Simulation summary

| formula | symmetry | case | theory | share of Lu f at the bottom of a free layer's empty states [%] | share of S s at the bottom of a free layer's empty states [%] | share of S p at the bottom of a free layer's empty states [%] |
|---|---|---|---|---|---|---|
| LuSCl | Pmmn | orbitals: Cl Lu S | r²SCAN+rVV10 | 0.0 | 0.0 | 5 |